Calculations on a substitutional Pt impurity at the Co site in FeCoAl2 (No. 123) (1 in 8) with DFT (PBEsol) yield a lattice constant a of 4.032 angstrom, a lattice constant c of 2.837 angstrom, an average of the 8 shortest interatomic distances from the doping site of 2.538 angstrom and a change in average atomic volume of 1.512 %. With HISS+SOC, we obtain for the (110) MgTaPt2 surface (No. 123) (6.1 Å film) a WF of 4.46 eV.